Simulation summary

Crystal	Space group	System	Theory	Result
Cr1 Ir2	-	film, in (001) orientation,, film thickness ca. 8 Å, {0001} surface in the underlying hexagonal setting, Co substitution at the outermost Ir positions	PBEsol+DMFT	largest long-lived d-shell local moment in the paramagnetic state 3.656 μ_B; largest instantaneous d-shell magnetic moment 3.892 μ_B
Al1 Fe1 Mn1 Ti1	F4̄3m	-	PBEsol+DMFT	largest long-lived d-shell local moment in the paramagnetic state 2.125 μ_B; largest instantaneous d-shell magnetic moment 2.691 μ_B
Ga6 Ni4 Y1	P6̄m2	neutral nickel vacancy (V(Ni)) (8-fold site), periodic cell with 33 atoms	PBEsol+DMFT	largest long-lived d-shell local moment in the paramagnetic state 0.052 μ_B; largest instantaneous d-shell magnetic moment 0.978 μ_B
Ga4 Tb1 Ti2	I4/mmm	-	PBEsol+DMFT	largest long-lived d-shell local moment in the paramagnetic state 0.302 μ_B; largest instantaneous d-shell magnetic moment 1.661 μ_B; quasiparticle mass renormalization 1.209